Computed values

monoclinic TiCl3 (titanium trichloride) [C2/c, no. 15], neutral V_Cl (site 3 of 3), supercell of 32 atoms, under titanium-rich conditions / SevenNet-l3i5+D3(BJ) (machine-learned potential) / E_form 0.7 eV
monoclinic La2ZnGa2 [C2/m, no. 12], neutral H_i, 30-atom supercell, elemental reference states / DFT-HSE06 (remark: doubtful: it includes the strain energy of another functional's geometry) / E_form -1.0 eV
Nb3Mo2CrN6 [C2/m] / PET-OMat-S (machine-learned potential) (remark: not the ground state) / K0 285 GPa
orthorhombic Na2PSe3 [Cmce, no. 64], S_P, substitution level 1/4 / MVS / calculated widest band gap in the vicinity of the Fermi level 0.401 eV / calculated E_LUMO − E_HOMO 0.000 eV
monoclinic ScBi2SbTe6 [Pm, no. 6], freestanding sheet, thickness of 2 layers / MGGAC (remark: doubtful) / ionization potential (IP) 5.7 eV
tetragonal BeGeSb2 (1 1 0) [I-42d, no. 122], 8.2 Å slab / r2SCAN+D3(BJ) / surface energy per unit area 0.9 J m-2
tetragonal TaPd6Te [P4/mmm, no. 123], neutral Pd_Te, 32-atom supercell, elemental reference states / optB88-vdW (remark: doubtful: it includes the strain energy of another functional's geometry) / E_form -0.5 eV
La2Zn3AlGe4 [P-4m2], Cd substituting for Zn (5-fold site), 16.7% Cd / DFT-PBEsol / unit-cell parameter a 4.522 Å / unit cell dimension c 9.835 Å / average nearest-neighbor distance at the 5-coordinate dopant site 2.664 Å / ΔV_atom/V_atom 2.363 %
tetragonal VZn2Ga [P4/mmm, no. 123] / DFT (LDA) / mean density of states in a window of roughly ±0.4 eV centred on EF 0.438 states/eV per atom
Nb3VS6 [P6322], Mn substituting for V, 1 in 4 / HSE12 / net μ_spin per cell 10.61 μB / largest atomic spin magnetic moment 4.313 μB
orthorhombic PbO2 (lead dioxide) [Pnnm, no. 58], S_O, substitution level 1/16 / DFT-PBEsol / unit-cell parameter a 5.017 Å / b 5.127 Å / unit cell dimension c 3.435 Å / average nearest-neighbor distance at the 3-coordinate dopant site 2.532 Å / ΔV_atom/V_atom 3.807 %
trigonal BeHg2Te3 [P3m1, no. 156] / HSEsol / calculated widest band gap in the vicinity of the Fermi level 0.548 eV / calculated E_LUMO − E_HOMO 0.548 eV
L12 TiAl3 [Pm-3m], Ge substituting for Al, 1 in 24 / BLYP / mean density of states in a window of roughly ±0.4 eV centred on EF 0.563 states/eV per atom
triclinic Y6CoI10 [P-1, no. 2], neutral Y_I (site 3 of 5), supercell of 34 atoms / DFT-r2SCAN / mean outward NN displacement Δr around the defect -0.071 Å / maximum change in position of a host atom 0.654 Å
tetragonal RbCaSb (1 0 0) [P4/nmm, no. 129], 13.3 Å slab / DFT-HSE06 / E_vac − E_CBM 2.3 eV
tetragonal Cs3PtO4 [I4/mmm, no. 139] / DFT-PBEsol / E_form -1.1 eV atom⁻¹
orthorhombic La2GaAl5 (0 1 0) [Amm2, no. 38], 16.5 Å slab / r2SCAN+SOC / calculated energy band gap 0.0 eV
monoclinic BaAu4As2 (1 0 0) [C2/m, no. 12], 8.0 Å slab / DFT-r2SCAN / mean nearest-neighbour distance 2.641 Å / z_max − z_min of the slab's atomic positions 7.174 Å / shortest interatomic contact 2.444 Å
Hf2S3Se [Pm], neutral Hf interstitial, 24-atom cell / r2SCAN+D3(BJ) / maximum change in position of a host atom 0.144 Å
SrMnSb2 [P4/nmm], (101) surface, 12.2 Å film / mBEEF (remark: not the ground state) / net spin moment 0.8 Bohr magnetons per atom
Pd2Se3 [Cmcm], sheet, 1 layer / r2SCAN+D3(BJ) / E_vac − E_CBM 4.4 eV
monoclinic PtNi6Zn2 (1 0 0) [C2/m, no. 12], 15.1 Å slab / DFT-r2SCAN / surface energy per unit area 1.9 J m-2
rhombohedral Sc2Se3 (scandium(III) selenide) [R-3c, no. 167] / SevenNet-l3i5+D3(BJ) (machine-learned potential) / K0 73 GPa
monoclinic ZrW2O8 (zirconium tungstate) [C2/m, no. 12] / GW (G₀W₀@r2SCAN) / median optical transition energy E_med 8.855 eV
hexagonal KLuO2 [P6_3/mmc, no. 194], neutral V_Lu, supercell of 32 atoms / PBEsol+SOC (remark: doubtful: the moment doesn't fit the electron count, so bands are partly filled on this k-mesh) / net μ_spin per cell 2.84 μB / largest atomic spin magnetic moment 0.344 μB / maximum magnitude of the site-projected orbital moment 0.058 μB
HfTiMnRh, thin film exposing the (110) face, about 9 Å thick, with rhenium in place of the outermost manganese / HISS / mean density of states in a window of roughly ±0.2 eV centred on EF 0.378 states/eV per atom
hexagonal IrCo3 (11-20) [P-6m2, no. 187], 3.9 Å slab / DFT-r2SCAN / vacuum work function 4.6 eV
orthorhombic Ti3SiC (0 0 1) [Pnma, no. 62], 17.6 Å slab / HISS / calculated energy band gap 0.0 eV
orthorhombic CaGa2Al (0 0 1) [Pnma, no. 62], 11.2 Å slab / DFT-r2SCAN / surface energy per unit area 0.9 J m-2
Sc8P4Se3S [Fmm2] / PET-OMAD-S (machine-learned potential) / Hill shear modulus 60.52 GPa / isotropic Young's modulus in the Voigt–Reuss–Hill (VRH) scheme 147.2 GPa / highest Gamma-point phonon wavenumber of the calculated cell 371.1 cm⁻¹ / ΔH_mix relative to Sc2PSe (Pmmn) and Sc2PS (Pmmn) 3.495 meV/atom / ν_VRH 0.217 / aggregate compressional wave velocity VP 6.304 km/s
tetragonal Sr2As (1 0 0) [I4/mmm, no. 139], 4.8 Å slab / BEEF-vdW (remark: doubtful: it includes the strain energy of another functional's geometry) / surface energy per unit area 0.3 J m-2
Mg2TiO4 [Pbam], neutral Mg-on-Ti antisite, 28-atom cell, from the pure elements / optPBE-vdW (remark: doubtful: it includes the strain energy of another functional's geometry) / E_form 6.2 eV